First-principles data

a-InGaZnO4 at a low density of 5.53 g/cm³, 9 non-hydroxyl O atoms (those within 4 Å of the defect) at interstitial H (charge -1; as a hydroxyl; nearest metals In at 2.6 Å, In at 2.7 Å, In at 2.9 Å, Ga at 3.1 Å and In at 3.3 Å) | DFT (r2SCAN) (remark: not checked against measurements; a learned potential made the glass; metals trap two of the electrons, and in HSE06 such forms are almost never as stable as charge +1; without the cell's charged background, about 0.2 eV higher per unit of positive charge) | average initial-state O 1s core-level binding energy shift relative to the same atoms in the defect-free structure: -0.06 eV